Calculated properties

The band of the scissor of SiH2 bonded to Ge and Si (one mode per cell) at the reacting site after the step Si2H6(g) → Si2H5* + H* (at neighbouring atoms of two dimers in one row (bare Si and bare Ge)) on bare Si(001) slab with the (2×1) reconstruction (supercell cross-section 2.4 nm²) was studied in rev-vdW-DF2 (remark: the product may have lower forms), where its harmonic wavenumber equals 881 cm-1.